cubic boron nitride, O_N–S_N pair, charge 0, atom: B with 2 N at 1.51 Å, 1 B at 1.68 Å and 1 S at 1.92 Å, 1.9 Å from the defect
functional: r2SCAN ΔSCF
remark: such values missed their lab check, which had only other elements
core-level B 1s binding-energy shift (relative to the perfect crystal): -1.83 eV
initial-state part of the B 1s shift (relative to the perfect crystal): -1.43 eV
final-state (screening) part of the B 1s shift (relative to the perfect crystal): -0.40 eV